Calculated properties

Q: What does PBEsol ΔSCF on r2SCAN+rVV10 geometries give for a C atom (bonded to 3 H and C; one of 2 alike) of intact adsorbed acetylacetone (enol) on adsorbate-free Si(100) with buckled Si-Si dimers in a p(2×2) arrangement (surface coverage 0.85 nm⁻²) (remark: not checked against measurements; at best metastable, as a reacted form is lower)?
A: The C 1s BE shift from Hacac vapor (reference atom: C bonded to 3 H and C, heavy-neighbor distance 1.49 Å) is -1.53 eV.

Q: What does optB86b-vdW on r2SCAN geometries give for Ta diffusion by exchange with a vacancy in tungsten nitride W2N in I41/amd (substitutional on the W site, paired with V_W) (remark: not checked against measurements; may be off by 1 eV or more, as the host rearranges round the W vacancy; the host's order may not be its lowest; a lower path may be missing; activation energies built on it missed their lab check)?
A: The diffusion barrier along [100] is 5.44 eV, the upper bound on the 3D migration barrier is 6.01 eV and the highest saddle-point energy for solute jumps, relative to the most stable solute–vacancy pair is 4.86 eV.

Q: What does rev-vdW-DF2 give for RhCl2* → RhCl* + Cl* on Rh(211) (remark: this method missed its lab check)?
A: The E_TS − E_IS, with the adsorbed reactant as initial state is 0.14 eV.

Task: estimate the B2GP-PLYP-D3(BJ)//ωB97X-D3(BJ) result for the gas-phase electron-impact dissociative ionization e + TiO(OH) → Ti(OH)⁺ + O + 2e (remark: not checked against measurements).
Answer: thermodynamic energy threshold E_thr at 0 K 13.49 eV

Q: What does ωB97X-D3(BJ) give for gaseous BrF⁻ (doublet, anion of: bromine monofluoride)?
A: The d(Br–F) is 2.286 Å.

Q: What does r2SCAN-D4//ωB97X-D3(BJ) give for the gas-phase ion-pair formation e⁻ + HfEtCl2 → HfEtCl⁺ (rearranged) + Cl⁻ + e⁻ (remark: not checked against measurements)?
A: The thermodynamic energy threshold E_thr at 0 K is 8.24 eV.

Task: estimate the PBE0-D4//rev-vdW-DF2 result for the sublimation Al2(C6H14NO)2(Me)4(s) → Al2(C6H14NO)2(Me)4(g) (C6H14NO has SMILES CNCC(C)(C)C[O-]) (P21/c phase, molecular solid, 2 formula units in each primitive cell) (remark: the same calculation in rev-vdW-DF2 missed its lab check on differences between like compounds).
Answer: static-lattice sublimation energy 123.5 kJ mol⁻¹, latent heat of sublimation at 298 K, estimated by subtracting 2RT from the static energy 118.5 kJ mol⁻¹ and D4 dispersion contribution to the static sublimation energy 122.4 kJ mol⁻¹

Q: What does r2SCAN-D4//ωB97X-D3(BJ) give for the gas-phase dissociative ionization e⁻ + HfCl2(OMe) → HfCl2⁺ + OCH3 + 2 e⁻ (remark: not checked against measurements)?
A: The thermodynamic energy threshold E_thr at 0 K is 12.66 eV.